Q: What does r2SCAN+rVV10 give for ZrSeS (P3m1)?
A: The theoretical density is 4.62 g/cm^3, the energy relative to competing phases is 0 meV atom⁻¹ and the cohesive energy per atom is 5.60 eV atom⁻¹.

Q: What does DFT-PBEsol give for La2Cu (P63/mmc)?
A: The theoretical density is 6.38 g/cm^3 and the electronic DOS g(EF) is 1.69 per eV per atom.

Q: What does DFT-PBEsol give for the Ca-Y-Ag-Pb compound Ca₂YAg₃Pb₃ (P-6m2)?
A: The theoretical density is 8.32 g/cm^3 and the electronic DOS g(EF) is 0.41 per eV per atom.

Q: What does DFT-PBE give for the Sc-Mg-In compound ScMgIn₄ (P4/mmm)?
A: The theoretical density is 6.26 g/cm^3, the energy relative to competing phases is 12 meV atom⁻¹, the cohesive energy per atom is 2.70 eV atom⁻¹ and the electronic DOS g(EF) is 0.47 per eV per atom.

Q: What does DFT-r2SCAN give for KZn(SO₄)F (P4/n)?
A: The theoretical density is 2.90 g/cm^3, the energy relative to competing phases is 56 meV atom⁻¹ and the cohesive energy per atom is 4.12 eV atom⁻¹.

Task: estimate the r2SCAN+rVV10 result for Lu₂Ir₂Ge (lutetium iridium germanide) (Immm).
Answer: theoretical density 14.18 g/cm^3, energy relative to competing phases 92 meV atom⁻¹, cohesive energy per atom 6.61 eV atom⁻¹ and electronic DOS g(EF) 0.53 per eV per atom

Q: What does r2SCAN+rVV10 give for NaInAl2Te4 (I422)?
A: The theoretical density is 4.95 g/cm^3, the energy relative to competing phases is 17 meV atom⁻¹ and the cohesive energy per atom is 3.29 eV atom⁻¹.

Q: What does DFT-r2SCAN give for La₄O₅F₂ (R-3m)?
A: The theoretical density is 6.31 g/cm^3, the energy relative to competing phases is 4 meV atom⁻¹ and the cohesive energy per atom is 6.82 eV atom⁻¹.